{"compound": "ScGeSb", "space_group": "#129", "method": "r2SCAN", "density [g/cm³]": 6.18, "energy above competing phases [meV/atom]": 212, "cohesive energy [eV/atom]": 4.02, "states at Fermi level [per eV per atom]": 0.58}
{"compound": "LiVO3 (lithium metavanadate)", "space_group": "#14", "method": "r2SCAN+U", "density [g/cm³]": 3.01, "energy above competing phases [meV/atom]": -6, "lab value": "LiVO3 (C2/c): density = 3.005 g/cm³ (single crystal, Archimedes)"}
{"compound": "RbLa4Sb2AsTe2", "space_group": "#160", "method": "r2SCAN+rVV10", "density [g/cm³]": 5.62, "energy above competing phases [meV/atom]": 25, "cohesive energy [eV/atom]": 4.79}
{"compound": "MgBe4TeSe4", "space_group": "#4", "method": "r2SCAN+rVV10", "density [g/cm³]": 4.25, "cohesive energy [eV/atom]": 3.98}
{"compound": "SrTi2Al20", "space_group": "#227", "method": "r2SCAN", "density [g/cm³]": 3.04, "energy above competing phases [meV/atom]": 16, "cohesive energy [eV/atom]": 3.80, "states at Fermi level [per eV per atom]": 0.30}
{"compound": "Hf3TaN2", "space_group": "#63", "method": "r2SCAN", "density [g/cm³]": 13.91, "energy above competing phases [meV/atom]": 102, "cohesive energy [eV/atom]": 7.34, "states at Fermi level [per eV per atom]": 0.34}
{"compound": "MgNi2", "space_group": "Fd-3m", "method": "r2SCAN", "density [g/cm³]": 6.14, "energy above competing phases [meV/atom]": 5, "cohesive energy [eV/atom]": 3.83, "states at Fermi level [per eV per atom]": 0.80}
{"compound": "Cu7InAl6O14", "space_group": "#148", "method": "r2SCAN", "density [g/cm³]": 5.39, "energy above competing phases [meV/atom]": 36, "cohesive energy [eV/atom]": 5.37}
{"compound": "PdHf24Ti7O64", "space_group": "#8", "method": "r2SCAN", "density [g/cm³]": 9.08, "energy above competing phases [meV/atom]": 40, "cohesive energy [eV/atom]": 7.42}
{"compound": "GdI3 (gadolinium iodide)", "space_group": "#148", "method": "r2SCAN+rVV10", "density [g/cm³]": 5.20, "energy above competing phases [meV/atom]": -183, "cohesive energy [eV/atom]": 3.76, "lab value": "GdI3 (R-3): density = 5.2 g/cm³ (single crystal, Ce-doped)"}
{"compound": "SrMgSbF", "space_group": "#166", "method": "r2SCAN+rVV10", "density [g/cm³]": 4.19, "energy above competing phases [meV/atom]": 96, "cohesive energy [eV/atom]": 3.95}
{"compound": "CuSb", "space_group": "#11", "method": "r2SCAN", "density [g/cm³]": 7.17, "energy above competing phases [meV/atom]": 66, "cohesive energy [eV/atom]": 3.15, "states at Fermi level [per eV per atom]": 0.18}
{"compound": "ThMnCo4", "space_group": "#216", "method": "r2SCAN", "density [g/cm³]": 9.99, "energy above competing phases [meV/atom]": 78, "cohesive energy [eV/atom]": 4.74, "states at Fermi level [per eV per atom]": 1.37}
{"compound": "SrCa3Zr16C12N8", "space_group": "R-3m", "method": "r2SCAN", "density [g/cm³]": 6.00, "energy above competing phases [meV/atom]": 39, "cohesive energy [eV/atom]": 6.99, "states at Fermi level [per eV per atom]": 0.12}
{"compound": "YRu2Sb", "space_group": "#225", "method": "r2SCAN+rVV10", "density [g/cm³]": 9.86, "energy above competing phases [meV/atom]": 239, "cohesive energy [eV/atom]": 5.58}
{"compound": "Nb2B3Sb", "space_group": "#74", "method": "r2SCAN", "density [g/cm³]": 6.85, "energy above competing phases [meV/atom]": 89, "cohesive energy [eV/atom]": 6.26, "states at Fermi level [per eV per atom]": 0.24}
{"compound": "BaNi5Ga3", "space_group": "P4/mbm", "method": "r2SCAN", "density [g/cm³]": 7.38, "energy above competing phases [meV/atom]": 48, "cohesive energy [eV/atom]": 4.06, "states at Fermi level [per eV per atom]": 0.60}
{"compound": "BSF", "space_group": "#158", "method": "optB86b-vdW", "density [g/cm³]": 2.40, "energy above competing phases [meV/atom]": 7}
{"compound": "MnAuBi4", "space_group": "P21/c", "method": "r2SCAN", "density [g/cm³]": 10.82, "energy above competing phases [meV/atom]": 168, "cohesive energy [eV/atom]": 2.58, "states at Fermi level [per eV per atom]": 0.41}
{"compound": "Sr9Bi2Te6", "space_group": "#162", "method": "r2SCAN+rVV10", "density [g/cm³]": 4.77, "energy above competing phases [meV/atom]": 86, "cohesive energy [eV/atom]": 3.91}
{"compound": "Ti2InO", "space_group": "P-3m1", "method": "r2SCAN", "density [g/cm³]": 6.41, "energy above competing phases [meV/atom]": 171, "cohesive energy [eV/atom]": 5.02, "states at Fermi level [per eV per atom]": 0.68}
{"compound": "columbite-type nickel metavanadate", "space_group": "#60", "method": "r2SCAN+U+rVV10", "density [g/cm³]": 4.86, "energy above competing phases [meV/atom]": -15}
{"compound": "NbO-type rhenium mononitride", "method": "r2SCAN", "density [g/cm³]": 15.14, "energy above competing phases [meV/atom]": 26, "cohesive energy [eV/atom]": 6.21, "states at Fermi level [per eV per atom]": 0.51}
{"compound": "TiSn2O4", "space_group": "P42/mbc", "method": "r2SCAN", "density [g/cm³]": 5.38, "energy above competing phases [meV/atom]": 22, "cohesive energy [eV/atom]": 5.43}
{"compound": "ScNbSi", "space_group": "#62", "method": "PBEsol", "density [g/cm³]": 5.17, "energy above competing phases [meV/atom]": 57, "states at Fermi level [per eV per atom]": 1.14}
{"compound": "Cr4ZrN5", "space_group": "#87", "method": "PBEsol", "density [g/cm³]": 6.63, "energy above competing phases [meV/atom]": 172, "states at Fermi level [per eV per atom]": 0.21}
{"compound": "YNiAl4", "space_group": "#63", "method": "r2SCAN", "density [g/cm³]": 4.15, "energy above competing phases [meV/atom]": -3, "cohesive energy [eV/atom]": 4.44, "states at Fermi level [per eV per atom]": 0.32}
{"compound": "Ca4Cd3ZnHf8O24", "space_group": "#26", "method": "r2SCAN", "density [g/cm³]": 7.89, "energy above competing phases [meV/atom]": 15, "cohesive energy [eV/atom]": 6.53}
{"compound": "K2BiS2", "space_group": "#2", "method": "r2SCAN+rVV10", "density [g/cm³]": 3.61, "cohesive energy [eV/atom]": 3.10}
{"compound": "Pd4Zn3Al", "space_group": "P4/mmm", "method": "r2SCAN", "density [g/cm³]": 9.62, "energy above competing phases [meV/atom]": 8, "cohesive energy [eV/atom]": 3.71, "states at Fermi level [per eV per atom]": 0.27}
{"compound": "Ti8Ge15OsO48", "space_group": "#1", "method": "HSE06", "density [g/cm³]": 4.33}
{"compound": "Ag3Bi4O12", "space_group": "Im-3", "method": "r2SCAN", "density [g/cm³]": 8.08, "energy above competing phases [meV/atom]": 35, "cohesive energy [eV/atom]": 3.44, "states at Fermi level [per eV per atom]": 0.24}